Simulation summary

r2SCAN meta-GGA predicts that trigonal intermetallic CaTa₂Ru₃ (space group P-3m1, No. 164) has a calculated band gap of 0.0 eV.
evGW0 from r²SCAN predicts that monoclinic YSb₃Se₆ (space group P2₁/m, No. 11) has a least direct gap by evGW0 of 1.24 eV.
r2SCAN meta-GGA gives β-AgAlO₂ a density of 5.44 g/cm³, an energy above competing phases of 83 meV/atom and a cohesive energy of 5.13 eV/atom.
r²SCAN+U gives a neutral V vacancy in AlV3O9 (space group C2/c) a change of the net moment by a vacancy of 1 μB.
r2SCAN meta-GGA predicts that tetragonal intermetallic La₂Ir (space group I4/m, No. 87) has a magnetic moment of 0.0 μB per atom.
r²SCAN+rVV10 predicts that monoclinic barium gallium selenide (Ba₂GaSe₄) (space group P2₁/c, No. 14) has a shear modulus of 17 GPa and a Young's modulus of 43 GPa.
r2SCAN meta-GGA predicts that rhombohedral intermetallic CoNi₆Cu (space group R-3m, No. 166) has a volume of 11 Å³ per atom.
r²SCAN+rVV10 predicts that the (102) surface of tetragonal silver bismuth copper selenide (Ag₂BiCuSe₄) (space group I-42m, No. 121) has a surface energy of 0.4 J/m².
the study of adsorption in HSE06+D4 (starting from r²SCAN's structures) predicts that the (112) surface of tetragonal thallium bismuth telluride (Tl₃BiTe) (space group P4/nmm, No. 129) (slab: large) has an adsorption energy of H by HSE06+D4 of 0.33 eV.
r²SCAN+rVV10 gives orthorhombic radium iridium oxide (Ra₂IrO₅) (space group Pnma, No. 62) a formation energy of -2.0 eV per atom.
r²SCAN0 gives Sr3Al2O6 (space group R32) a magnetic moment of 0.0 μB per atom.
r²SCAN+rVV10 predicts that the (10-14) surface of rhombohedral cerium thorium nitride (CeThN₂) (space group R-3m, No. 166) has a surface energy of 1.2 J/m².
r2SCAN meta-GGA predicts that a neutral vacant nitrogen site (Va_N) in tetragonal calcium cobalt nitride (CaCoN) (space group P4₂/mmc, No. 131) (under nitrogen-rich conditions) has a formation energy of 4.0 eV.
r²SCAN+rVV10 predicts that the (001) surface of tetragonal Ag₂MgSiSe₄ (space group I-42m, No. 121) (remark: may be polar) has a surface energy of 1.1 J/m².
RPBE predicts that the (010) surface of LaNi (space group Cmcm) has an adsorption energy of O by RPBE of -1.81 eV, an adsorption energy of C by RPBE of 2.02 eV and an adsorption energy of C less that of O by RPBE of 3.825 eV.
r2SCAN meta-GGA predicts that the (110) surface of AgGaTe2 (space group I-42d) (remark: on (110), C next to Ga, H to Ga and Te) has a barrier to splitting adsorbed CH4 in r2SCAN of 1.95 eV, a barrier to splitting gaseous CH4 in r2SCAN of 1.873 eV and a transition-state energy for splitting CH4 in r2SCAN of 1.87 eV.
r2SCAN meta-GGA predicts that the (110) surface of orthorhombic intermetallic SrIrGa₃ (space group Cmcm, No. 63) (remark: on (110), next to Ga and Sr) has a barrier to splitting adsorbed H2 in r2SCAN of 0.72 eV, a barrier to splitting gaseous H2 in r2SCAN of 0.626 eV, an energy of H2's fragments side by side in r2SCAN of -0.11 eV and a transition-state energy for splitting H2 in r2SCAN of 0.63 eV.
HSE06 hybrid DFT predicts that InAlSe3 (space group P61) has a calculated least direct gap of 2.72 eV.
r2SCAN meta-GGA predicts that NbMn3Pd12 (space group P4/mmm) has a shear modulus of 60 GPa and a Young's modulus of 161 GPa.
HSE06 hybrid DFT predicts that monoclinic barium bismuth oxide (Ba₂Bi₂O₅) (space group P2₁/c, No. 14) has a calculated band gap of 2.8 eV.
r2SCAN meta-GGA predicts that orthorhombic intermetallic Ti₃Bi (space group Cmcm, No. 63) has a density of 7.78 g/cm³, a cohesive energy of 4.24 eV/atom and a states at Fermi level of 0.89 per eV per atom.
r2SCAN meta-GGA gives tetragonal intermetallic Ca₅Pd₂Bi (space group I4/mcm, No. 140) a volume of 29 Å³ per atom.
r2SCAN meta-GGA gives the (10-1) surface of triclinic sodium lead oxide (Na₄PbO₄) (space group P-1, No. 2) a surface energy of 0.6 J/m².
r2SCAN meta-GGA predicts that the (010) surface of orthorhombic Ag₂HgGeSe₂S₂ (space group Pmn2₁, No. 31) has an ionization energy of 5.5 eV.
DFT-LDA gives orthorhombic intermetallic La₄Pd₃Cu (space group Pmm2, No. 25) a volume of 24 Å³ per atom.
r2SCAN meta-GGA predicts that the (211) surface of cubic intermetallic Fe₃Pd (space group Fm-3m, No. 225) has a surface energy of 2.2 J/m².
r2SCAN meta-GGA predicts that CdO (space group Fm-3m) has an energy to give off O2 of 5.03 eV per molecule and a mass that the first step gives off as O2 of 12.5 %.
G0W0@HSE06 (with r²SCAN's spin-orbit coupling added) predicts that trigonal magnesium zinc arsenide (Mg₂ZnAs₂) (space group P3m1, No. 156) (start: HSE06) has a least direct gap by G0W0 from HSE06 with spin-orbit coupling of 1.73 eV and an excess of the least direct gap over the band gap by G0W0 from HSE06 with spin-orbit coupling of 0.28 eV.
r²SCAN+rVV10 predicts that tetragonal Al₂SiS (space group I-42d, No. 122) has a shear modulus of 38 GPa and a Young's modulus of 97 GPa.
r²SCAN+U predicts that rhombohedral scandium molybdenum oxide (Sc₃MoO₆) (space group R-3, No. 148) has a largest atomic moment of 1.74 μB, a magnetisation of 0.00 T and a lead of parallel spins over the best other order of -2 meV per magnetic atom.
r²SCAN+rVV10 gives monoclinic lithium tin telluride (LiSn₄Te₅) (space group C2/m, No. 12) a bulk modulus of 42 GPa.
derived from HSE06, and from the study of self-trapping (r²SCAN, with the carrier's self-interaction removed), with any spin-orbit correction gives monticellite (CaMgSiO₄) a calculated band gap, with any spin-orbit shift, less the depth of the self-trapped hole's level of 4.29 eV.